With r²SCAN, we obtain for Sr2Ir2Al [Immm] a Sr 4d partial density of states at the Fermi level per eV per Sr atom of 0.22, an Ir 5d partial density of states at the Fermi level per eV per Ir atom of 0.40 and an Al 3p partial density of states at the Fermi level per eV per Al atom of 0.25.
Calculations on Ga<sub>3</sub>V<sub>12</sub>Zn [Pmmm] with r²SCAN yield a V 3d partial density of states at the Fermi level per eV per V atom of 1.19, a Zn 3d partial density of states at the Fermi level per eV per Zn atom of 0.041, a Ga 4s partial density of states at the Fermi level per eV per Ga atom of 0.020 and a Ga 4p partial density of states at the Fermi level per eV per Ga atom of 0.22.
Calculations on Ba2Mg3In4Al [P-4m2] with r²SCAN yield a Ba 5d partial density of states at the Fermi level per eV per Ba atom of 0.53, an In 5s partial density of states at the Fermi level per eV per In atom of 0.035, an In 5p partial density of states at the Fermi level per eV per In atom of 0.55 and an Al 3p partial density of states at the Fermi level per eV per Al atom of 0.16.
With r²SCAN, we obtain for O<sub>4</sub>PbTc [P2<sub>1</sub>/c] a Pb 6s partial density of states at the Fermi level per eV per Pb atom of 0.009, a Pb 6p partial density of states at the Fermi level per eV per Pb atom of 0.036, a Tc 4d partial density of states at the Fermi level per eV per Tc atom of 0.40 and an O 2p partial density of states at the Fermi level per eV per O atom of 0.091.